Computed values

Y6Cu2Al (space group Immm) / r2SCAN meta-GGA / ΔH_f -0.22 eV/atom
LaMg2Ir (space group No. 63) / r2SCAN meta-GGA / ΔH_f -0.50 eV/atom
YSb4Te7 (space group No. 164) / r2SCAN+rVV10 / ΔH_f -0.38 eV/atom
MgAg8Sn2 (space group C2/m) / r2SCAN meta-GGA / ΔH_f -0.01 eV/atom
CeYGa3 (space group No. 63) / r2SCAN meta-GGA / ΔH_f -0.75 eV/atom
Nb4NiSi (space group No. 124) / r2SCAN meta-GGA / ΔH_f -0.40 eV/atom
CaBi (space group No. 123) / r2SCAN+rVV10 / ΔH_f -0.86 eV/atom
Sn3S (space group No. 25) / r2SCAN+rVV10 / ΔH_f -0.15 eV/atom
Ti5Al (space group No. 189) / r2SCAN meta-GGA / ΔH_f -0.16 eV/atom
TiPt9Zn2 (space group P4/mmm) / r2SCAN meta-GGA / ΔH_f -0.59 eV/atom
Li4FeW2SbO12 (space group No. 1) / r2SCAN+U / ΔH_f -2.12 eV/atom
manganese monoboride (space group No. 141) / r2SCAN meta-GGA / ΔH_f -0.46 eV/atom; vs expt.: MnB (orthorhombic, Pnma): formation enthalpy = -75.3 kJ/mol (298.15 K)
Ac4B4Br5 (space group No. 12) / r2SCAN+rVV10 / ΔH_f -1.50 eV/atom
Tl5At2Br3 (space group C2/m) / r2SCAN+rVV10 / ΔH_f -0.77 eV/atom
Na2PtIr2S6 (space group No. 12) / r2SCAN meta-GGA / ΔH_f -0.76 eV/atom
Pr5Co19B6 (space group No. 191) / r2SCAN meta-GGA / ΔH_f -0.14 eV/atom
CaYCo4Ge4 (space group P4/mmm) / r2SCAN meta-GGA / ΔH_f -0.47 eV/atom
C16H32O4 (space group P-1) / r2SCAN+rVV10 / ΔH_f -0.26 eV/atom
CrSnF4 (space group No. 15) / r2SCAN+U / ΔH_f -2.48 eV/atom
LuNi2Be3 (space group P6/mmm) / r2SCAN meta-GGA / ΔH_f -0.38 eV/atom
AuHfF6 (space group I4/mmm) / r2SCAN meta-GGA / ΔH_f -2.78 eV/atom
Sr11CaSb9 (space group Iba2) / r2SCAN+rVV10 / ΔH_f -1.24 eV/atom
CaY2Te3 (space group Immm) / r2SCAN+rVV10 / ΔH_f -1.66 eV/atom
ZrFeAs2 (space group No. 129) / r2SCAN meta-GGA / ΔH_f -0.69 eV/atom